DFT results

According to r2SCAN+D3(BJ), Sb substituting for S in TaPt2SSe5 (P3m1) (1 in 4) has a lattice parameter a of 3.638 Å, a unit cell dimension c of 16.88 Å, a ⟨dNN⟩ (dopant site, 3-fold coordination) of 2.616 Å and a relative change in volume per atom of 0.243 %. At the DD-RSH-CAM level, KNa7O4 (Imm2, #44) shows a calculated band-gap energy of 3.63 eV. At the rev-vdW-DF2 level, the neutral B interstitial in InSb4Te7 (P-3m1, #164) (36-atom cell, from the pure elements) shows an E_form of 1.92 eV. According to DFT-r2SCAN, the (100) surface plane of CrRu3 (Imm2, #44) (8.0 Å film) (remark: doubtful: a missing or small moment may come from starting with too little spin, or none) has an average DOS within approximately ±0.2 eV of the Fermi level of 1.125 states/eV per atom. At the DFT-r2SCAN level, the (001) surface plane of NbPtSi (Pnma, #62) (3.7 Å film) shows an average DOS within approximately ±0.2 eV of the Fermi level of 0.668 states/eV per atom. At the MN15 level, Pb8Sn2Se6TeS3 (Pm) (remark: doubtful: it includes the strain energy of another functional's geometry) shows an energy of mixing ΔE_mix (reference states: Pb4SnSe3Te2 and Pb4SnSe3S2, both in space group R3m) of 8.230 meV/atom. According to DFT-PBEsol, the (100) surface plane of ZrNb2N (P4/nmm, #129) (4.9 Å film) has an average DOS within approximately ±0.2 eV of the Fermi level of 0.743 states/eV per atom. According to DFT-r2SCAN, the (010) surface plane of Sn5Se5S (C2/m, #12) (8.7 Å film) has an average nearest-neighbour interatomic distance of 2.768 Å, a distance between the top and bottom atomic planes of the slab of 6.687 Å and a minimum distance between any two atoms of 2.585 Å.